{"compound": "amorphous In-Ga-Zn oxide (In:Ga:Zn = 5:1:3)", "system": "O atom (bonded to 3 In; 3.19 Å from the defect) at an O vacancy holding two H (charge 0; as two H on metals; the missing O was bonded to 2 In, 1 Ga and 1 Zn; nearest metals Zn at 2.1 Å, Ga at 2.1 Å, In at 2.2 Å, In at 2.3 Å and In at 3.4 Å)", "method": "r2SCAN meta-GGA", "remark": "such values missed their lab check; a learned potential made the glass", "¹⁷O quadrupole coupling constant (C_Q) [MHz]": 5.14, "asymmetry ηQ of the quadrupole coupling tensor": 0.55}
{"compound": "amorphous GaZnO_x (Ga/Zn = 5/1)", "system": "O atom (bonded to 2 Ga and 2 Zn at 1.84 to 2.10 Å), pristine structure from quench run 3", "method": "LAK on r2SCAN geometries", "remark": "such values missed their lab check; a learned potential made the glass; the sign means little, as η is near 1", "¹⁷O quadrupole coupling constant (C_Q) [MHz]": -3.27}
{"compound": "amorphous InZnO_x (In/Zn = 1/2)", "system": "O atom (bonded to 2 In and 2 Zn; 2.85 Å from the defect) at an O vacancy holding one H (charge -1; as H on metal; the missing O was bonded to 4 Zn; nearest metals Zn at 1.8 Å, Zn at 1.8 Å, Zn at 2.0 Å, Zn at 2.1 Å and Zn at 2.9 Å)", "method": "r2SCAN meta-GGA", "remark": "such values missed their lab check; a learned potential made the glass; it may ionize in a larger cell; metals trap two of the electrons, and in HSE06 such forms are almost never as stable as charge +1", "¹⁷O quadrupole coupling constant (C_Q) [MHz]": -1.95, "asymmetry ηQ of the quadrupole coupling tensor": 0.34}
{"compound": "amorphous InZnO_x (In/Zn = 5/1)", "system": "O atom (bonded to 3 In at 2.13 to 2.21 Å), pristine structure from quench run 4", "method": "r2SCAN with semicore states", "remark": "such values missed their lab check; a learned potential made the glass", "¹⁷O quadrupole coupling constant (C_Q) [MHz]": -2.22}
{"compound": "amorphous In₂O₃", "system": "O atom (bonded to 4 In; 2.76 Å from the defect) at an O vacancy holding two H (charge 0; as two H on metals; the missing O was bonded to 4 In; nearest metals In at 2.0 Å, In at 2.2 Å, In at 2.3 Å, In at 2.4 Å and In at 3.3 Å)", "method": "LAK on r2SCAN geometries", "remark": "such values missed their lab check; a learned potential made the glass", "¹⁷O quadrupole coupling constant (C_Q) [MHz]": 1.29}
{"compound": "amorphous InGaO_x (In/Ga = 1/2)", "system": "O atom (of a hydroxyl; neighbours Ga at 1.96 Å (which has 5 O), In at 2.23 Å (6 O); H at 0.971 Å; 0.97 Å from the defect) at interstitial H (charge +1; as a hydroxyl; nearest metals Ga at 2.5 Å, Ga at 2.7 Å, Ga at 2.7 Å, In at 2.7 Å and Ga at 3.3 Å)", "method": "r2SCAN meta-GGA", "remark": "such values missed their lab check; a learned potential made the glass; the sign means little, as η is near 1", "¹⁷O quadrupole coupling constant (C_Q) [MHz]": -6.91, "asymmetry ηQ of the quadrupole coupling tensor": 0.96}
{"compound": "amorphous GaZnO_x (Ga/Zn = 1/2)", "system": "O atom (bonded to 1 Ga and 2 Zn at 1.82 to 1.93 Å), pristine structure from quench run 6", "method": "r2SCAN with semicore states", "remark": "such values missed their lab check; a learned potential made the glass; the sign means little, as η is near 1", "¹⁷O quadrupole coupling constant (C_Q) [MHz]": 4.71}
{"compound": "amorphous multicomponent oxide with In, Ga and Zn cations in a mole ratio of 2:3:1", "system": "O atom (bonded to 1 In, 1 Ga and 1 Zn at 1.84 to 2.09 Å), pristine structure from quench run 7", "method": "LAK on r2SCAN geometries", "remark": "such values missed their lab check; a learned potential made the glass", "¹⁷O quadrupole coupling constant (C_Q) [MHz]": 4.17}
{"compound": "amorphous multicomponent oxide with In, Ga and Zn cations in a mole ratio of 10:1:1", "system": "O atom (bonded to 3 In and 1 Zn at 2.01 to 2.18 Å), pristine structure from quench run 7", "method": "r2SCAN with semicore states", "remark": "such values missed their lab check; a learned potential made the glass; the sign means little, as η is near 1", "¹⁷O quadrupole coupling constant (C_Q) [MHz]": 2.51}
{"compound": "amorphous InGaO_x (In/Ga = 1/5)", "system": "O atom (bonded to 3 Ga at 1.85 to 1.91 Å), pristine structure from quench run 4", "method": "LAK on r2SCAN geometries", "remark": "such values missed their lab check; a learned potential made the glass", "¹⁷O quadrupole coupling constant (C_Q) [MHz]": 5.01}
{"compound": "amorphous multicomponent oxide with In, Ga and Zn cations in a mole ratio of 2:1:3", "system": "O atom (bonded to 2 In and 2 Zn; 3.16 Å from the defect) at interstitial H (charge -1; as a hydroxyl; nearest metals Zn at 2.4 Å, Ga at 2.4 Å, Zn at 2.4 Å, Zn at 2.7 Å and Ga at 3.1 Å)", "method": "r2SCAN meta-GGA", "remark": "such values missed their lab check; a learned potential made the glass; it may ionize in a larger cell; metals trap two of the electrons, and in HSE06 such forms are almost never as stable as charge +1", "¹⁷O quadrupole coupling constant (C_Q) [MHz]": 1.48, "asymmetry ηQ of the quadrupole coupling tensor": 0.41}
{"compound": "amorphous In-Ga-Zn oxide (In:Ga:Zn = 5:1:6)", "system": "O atom (bonded to 1 In, 1 Ga and 2 Zn; 3.97 Å from the defect) at interstitial H (charge -1; as a hydroxyl; nearest metals Zn at 2.4 Å, Zn at 2.4 Å, Zn at 2.4 Å, Ga at 2.6 Å and In at 2.7 Å)", "method": "r2SCAN meta-GGA", "remark": "such values missed their lab check; a learned potential made the glass; it may ionize in a larger cell; metals trap two of the electrons, and in HSE06 such forms are almost never as stable as charge +1; includes a lasting rearrangement of the glass", "¹⁷O quadrupole coupling constant (C_Q) [MHz]": -2.71, "asymmetry ηQ of the quadrupole coupling tensor": 0.30}
{"compound": "amorphous In-Ga-Zn oxide (In:Ga:Zn = 2:1:2)", "system": "O atom (bonded to 2 In, 1 Ga and 1 Zn; 2.64 Å from the defect) at an O vacancy (charge 0; the missing O was bonded to 2 In and 2 Ga; nearest metals In at 1.9 Å, Ga at 2.1 Å, Ga at 2.2 Å, In at 2.4 Å and Zn at 2.9 Å)", "method": "LAK on r2SCAN geometries", "remark": "such values missed their lab check; a learned potential made the glass; it may ionize in a larger cell; the sign means little, as η is near 1", "¹⁷O quadrupole coupling constant (C_Q) [MHz]": -1.85}
{"compound": "amorphous In-Ga-Zn oxide (In:Ga:Zn = 1:4:1)", "system": "O atom (bonded to 1 In, 1 Ga and 2 Zn at 1.91 to 2.11 Å), defect-free, quenched sample 7", "method": "LAK on r2SCAN geometries", "remark": "such values missed their lab check; a learned potential made the glass", "¹⁷O quadrupole coupling constant (C_Q) [MHz]": -1.78}
{"compound": "amorphous In-Ga-Zn oxide (In:Ga:Zn = 2:1:1)", "system": "O atom (bonded to 2 In and 1 Zn; 3.85 Å from the defect) at an O vacancy with one H 2.3 Å away (charge -1; as H on metal; the missing O was bonded to 1 In and 2 Ga; the metals nearest to the vacant site are Ga at 1.7 Å, In at 1.7 Å, Ga at 2.2 Å, Zn at 3.2 Å and In at 3.2 Å)", "method": "LAK on r2SCAN geometries", "remark": "such values missed their lab check; a learned potential made the glass; it may ionize in a larger cell; metals trap two of the electrons, and in HSE06 such forms are almost never as stable as charge +1", "¹⁷O quadrupole coupling constant (C_Q) [MHz]": 4.17}
{"compound": "amorphous InGaO_x (In/Ga = 2/1)", "system": "O atom (bonded to 1 In and 2 Ga; 2.69 Å from the defect) at interstitial H (charge +1; as a hydroxyl; nearest metals Ga at 2.4 Å, Ga at 2.4 Å, Ga at 2.4 Å, In at 2.8 Å and In at 2.9 Å)", "method": "r2SCAN meta-GGA", "remark": "such values missed their lab check; a learned potential made the glass", "¹⁷O quadrupole coupling constant (C_Q) [MHz]": 4.47, "asymmetry ηQ of the quadrupole coupling tensor": 0.54}